Calculated properties

Crystal, Space group, Case, Method, Density of electronic states g(E) within roughly 0.2 eV on either side of the Fermi level [states/eV per atom], Mean Fermi speed [10⁵ m/s]
Ti₂Rh, I4/mmm, at 10 GPa, r²SCAN+SOC, 0.383, 4.907